Simulation summary

| Compound | Symmetry | Case | Functional | Cell volume per atom [Å³ per atom] |
|---|---|---|---|---|
| ordered HgTe0.75S0.25 | P-43m, No. 215 | - | Stillinger-Weber (force field) | 31.3 |
| ordered In0.25Ga0.5Al0.25Sb | P-42m, No. 111 | - | PBEsol | 30.1 |
| Y2ZrC3 (yttrium zirconium carbide) | C2/m, No. 12 | - | HSE06 | 15.0 |
| ordered HfTeSe2.5S1.5 | P1, No. 1 | - | SevenNet-l3i5+D3(BJ) (machine-learned potential) | 24.5 |
| Mg2HgZn3O6 | P3m1 | - | PBEsol | 12.6 |
| ordered SrAgP0.5As0.5 | P-6m2, No. 187 | 4 GPa | HSE06 | 22.7 |
| MgCd2Zn3O6 | R3 | - | r²SCAN | 13.1 |
| CaC2N2SeS | P-1 | - | MACE-MPA-0+D3(BJ) (machine-learned potential) | 18.8 |
| Sn4N | Cmmm | - | TPSS | 22.9 |
| CdHg2S3 | Cmc21 | - | Stillinger-Weber (force field) | 25.0 |
| HfPtPd2 intermetallic | I4/mmm, No. 139 | - | HISS | 15.9 |
| La2AuGe (lanthanum gold germanide) | Fm-3m, No. 225 | - | PBEsol | 25.6 |
| VMoGe4 (vanadium molybdenum germanide) | Cmmm, No. 65 | - | PBEsol | 14.6 |
| Pd2CuSn4 | R-3m | +1.6% biaxial strain in the (10-10) plane | HSE06 | 21.1 |
| NbRu3 intermetallic | R-3m, No. 166 | - | SevenNet-0 (machine-learned potential) | 14.9 |
| Mg5CdZn2O8 | P4/mmm | at 2.5 GPa | r²SCAN | 9.9 |